{"compound": "Ga2MnSb2", "space_group": "Ibam, #72", "method": "r²SCAN+rVV10", "volume [A^3/atom]": 20.8}
{"compound": "Al3LaPd2", "space_group": "P6/mmm, #191", "method": "r²SCAN", "ρ [g/cc]": 6.44, "E_hull (compound itself excluded from the hull) [meV per atom]": -48, "cohesive energy [eV/atom]": 4.70, "DOS at EF [per eV per atom]": 0.42}
{"compound": "CCl8Hf", "space_group": "P-1, #2", "method": "r²SCAN+rVV10", "ΔHf [eV/atom]": -1.20}
{"compound": "HfK2O3", "space_group": "Immm, #71", "method": "r²SCAN", "ΔHf [eV/atom]": -2.57}
{"compound": "C15 HfCo2", "space_group": "Fd-3m", "method": "r²SCAN", "calculated band gap Eg [eV]": 0.00}
{"compound": "CsIO2F2", "space_group": "Pca21", "method": "HSEsol", "net magnetic moment μ [Bohr magnetons per atom]": 0.00}
{"compound": "Cl6KNaPb", "space_group": "P-31c, #163", "method": "r²SCAN+rVV10", "volume [A^3/atom]": 29.8}
{"compound": "GeI2La2", "space_group": "Pmc21, #26", "method": "r²SCAN+rVV10", "ρ [g/cc]": 5.74, "E_hull (compound itself excluded from the hull) [meV per atom]": 165, "cohesive energy [eV/atom]": 4.41, "DOS at EF [per eV per atom]": 0.06}